Formula	System	Method	Remark	Result
a shorted capacitor of polar (Pca21) Hf0.5Zr0.5O2 (111) between Ru(0001) electrodes	6 cation planes thick, ordered alloy, hcp Ru strained to fit the film, abrupt single-domain model, polarization counted from cubic fluorite, polarized from bottom to top, with one O vacancy in the outermost layer at the top interface, one per 45 Å², neutral cell	r2SCAN+rVV10	not checked against measurements	distance from the removed atom's site to the nearest zirconium after ionic relaxation 2.13 Å; distance from the removed atom's site to the nearest ruthenium after ionic relaxation 1.95 Å; distance from the removed atom's site to the nearest oxygen after ionic relaxation 2.17 Å; distance from the removed atom's site to the nearest hafnium after ionic relaxation 1.99 Å
shorted metal-ferroelectric-metal structure of Pca2_1 Hf₀.₅Zr₀.₅O₂(001) with W(110) as top and bottom electrodes	8 cation planes thick, ordered alloy, bcc W strained to fit the film, abrupt single-domain model, polarization counted from cubic fluorite, polarized from bottom to top, with one O moved from the film's outermost layer into the electrode at the bottom interface, one per 79 Å², neutral cell	r2SCAN+rVV10	not checked against measurements; the moved atom left the layer that it was put in	distance from the removed atom's site to the nearest zirconium after ionic relaxation 2.56 Å; distance from the removed atom's site to the nearest tungsten after ionic relaxation 1.98 Å; distance from the removed atom's site to the nearest oxygen after ionic relaxation 2.48 Å; distance from the removed atom's site to the nearest hafnium after ionic relaxation 2.17 Å; distance from the moved O to the nearest W (after relaxation) 1.95 Å; distance from the moved O to the nearest O (after relaxation) 2.32 Å
ferroelectric o-phase (Pca21) Hf₀.₅Zr₀.₅O₂ (001) layer between two grounded Ti-terminated TiN (111) contacts	8 cation planes thick, ordered alloy, rock-salt TiN strained to fit the film, abrupt single-domain model, polarization counted from cubic fluorite, polarized from bottom to top, with one O vacancy in the outermost layer at the top interface, one per 79 Å², neutral cell	r2SCAN+rVV10	not checked against measurements; the film became distorted at an interface	distance from the removed atom's site to the nearest zirconium after ionic relaxation 2.26 Å; distance from the removed atom's site to the nearest titanium after ionic relaxation 2.01 Å; distance from the removed atom's site to the nearest oxygen after ionic relaxation 2.59 Å; distance from the removed atom's site to the nearest hafnium after ionic relaxation 2.22 Å
metal-ferroelectric-metal stack of (111)-oriented Pca2_1 Hf₀.₅Zr₀.₅O₂ and Pt(111) electrodes at zero bias	6 cation planes thick, ordered alloy, fcc Pt strained to fit the film, abrupt single-domain model, polarization counted from cubic fluorite, polarized from bottom to top, with one O vacancy in the outermost layer at the bottom interface, one per 45 Å², neutral cell	r2SCAN+rVV10	not checked against measurements; an electrode reconstructed	distance from the removed atom's site to the nearest zirconium after ionic relaxation 1.96 Å; distance from the removed atom's site to the nearest platinum after ionic relaxation 1.55 Å; distance from the removed atom's site to the nearest oxygen after ionic relaxation 2.17 Å; distance from the removed atom's site to the nearest hafnium after ionic relaxation 2.25 Å
polar Pca2_1 Hf₀.₅Zr₀.₅O₂(001) slab between two RuAl(110) electrodes held at the same potential	8 cation planes thick, ordered alloy, CsCl-type RuAl strained to fit the film, abrupt single-domain model, polarization counted from cubic fluorite, polarized from bottom to top, with one O vacancy in the outermost layer at the bottom interface, one per 79 Å², neutral cell	r2SCAN+rVV10	not checked against measurements	distance from the removed atom's site to the nearest zirconium after ionic relaxation 2.23 Å; distance from the removed atom's site to the nearest ruthenium after ionic relaxation 2.17 Å; distance from the removed atom's site to the nearest oxygen after ionic relaxation 2.22 Å; distance from the removed atom's site to the nearest hafnium after ionic relaxation 2.32 Å; distance from the removed atom's site to the nearest aluminum after ionic relaxation 1.88 Å
a shorted capacitor of polar (Pca21) Hf0.5Zr0.5O2 (001) between IrAl(110) electrodes	8 cation planes thick, ordered alloy, CsCl-type IrAl strained to fit the film, abrupt single-domain model, polarization counted from cubic fluorite, polarized from bottom to top, with one O vacancy in the outermost layer at the top interface, one per 79 Å², neutral cell	r2SCAN+rVV10	not checked against measurements	distance from the removed atom's site to the nearest zirconium after ionic relaxation 1.98 Å; distance from the removed atom's site to the nearest oxygen after ionic relaxation 2.19 Å; distance from the removed atom's site to the nearest iridium after ionic relaxation 2.00 Å; distance from the removed atom's site to the nearest hafnium after ionic relaxation 1.85 Å; distance from the removed atom's site to the nearest aluminum after ionic relaxation 2.90 Å
ferroelectric o-phase (Pca21) Hf₀.₅Zr₀.₅O₂ (001) layer between two grounded O-terminated IrO₂ (100) contacts	8 cation planes thick, ordered alloy, rutile IrO2 strained to fit the film, abrupt single-domain model, polarization counted from cubic fluorite, polarized from bottom to top, with one O moved from the film's outermost layer into the electrode at the top interface, one per 79 Å², neutral cell	r2SCAN+rVV10	not checked against measurements; an electrode reconstructed; the film became distorted at an interface	distance from the removed atom's site to the nearest zirconium after ionic relaxation 1.99 Å; distance from the removed atom's site to the nearest oxygen after ionic relaxation 2.12 Å; distance from the removed atom's site to the nearest iridium after ionic relaxation 2.16 Å; distance from the moved O to the nearest O (after relaxation) 1.44 Å; distance from the moved O to the nearest Ir (after relaxation) 1.88 Å